Calculated properties

| crystal | space group | case | method | remark | WF [eV] |
|---|---|---|---|---|---|
| (10-10) SnRh2Ba surface | P63/mmc | 11.8 Å film | vdW-DF3-opt2 | - | 3.46 |
| Hf5NbRu6 | Immm | (001) surface, 20.3 Å film | BEEF-vdW | - | 4.39 |
| (110) Ru2TaTi3 surface | P4/mmm | 6.5 Å film | SOGGA | - | 4.38 |
| MoZrPdSe6 | Cm | free-standing 2D crystal, 1 layer | HSE06+D3(BJ) | doubtful | 5.74 |
| TaTi2 | - | (10-11)-cut slab, about 9 Å thick | PBEsol | - | 4.55 |
| (110) ZnAgGd2 surface | P4/mmm | 5.1 Å film | PBEsol | - | 3.16 |
| (010) Mo2TiHfN4 surface | C2/m | 4.3 Å film | LDA | - | 3.55 |
| (001) Mo5WNb6 surface | Immm | 13.6 Å film | r2SCAN | - | 4.54 |
| (11-20) ordered Zr0.5Ti0.5B2 surface | P6/mmm | 9.3 Å film | BLYP | - | 3.88 |
| (101) Ga4Rh surface | P-421c | 7.9 Å film | r2SCAN | - | 3.95 |
| (010) RhMg2Ca surface | Pnma | 3.9 Å film | optPBE-vdW | - | 3.32 |
| (10-11) Co6TiSi6 surface | P6/mmm | 10.9 Å film | r2SCAN | doubtful | 4.95 |
| Ru4Ir | R-3m | (10-11) surface, 6.9 Å film | r2SCAN+SOC | - | 4.67 |
| AgCuTeO | P4/nmm | (100) surface, 5.6 Å film | SG4 | - | 4.85 |
| (11-20) Zr3N surface | R-3c | 14.0 Å film | vdW-DF-cx | - | 2.50 |
| (001) Fe2Mn surface | Fmmm | 6.0 Å film | PBEsol | - | 5.00 |
| (10-10) Sn2TaTi3 surface | P-3m1 | 4.0 Å film | PBEsol | - | 4.45 |
| (010) MoSc5N6 surface | C2/m | 14.0 Å film | rev-vdW-DF2 | - | 2.85 |
| (110) Rh7V3 surface | C2/m | 14.5 Å film | HSEsol | - | 4.70 |
| (101) Ga2Ir3Fe surface | P4/mmm | 5.7 Å film | r2SCAN | - | 4.59 |
| (001) Sn6Ni4Y surface | I-42m | 13.9 Å film | HSE06 | - | 4.56 |
| (010) Sc3As2S surface | Immm | 10.7 Å film | LDA | - | 3.86 |
| MgPd4Sn2 | R-3m | (0001) surface, 21.7 Å film | optB88-vdW | - | 4.62 |
| Zr5Fe4Rh | P4/mmm | (101) surface, 9.3 Å film | HSE06 | - | 3.67 |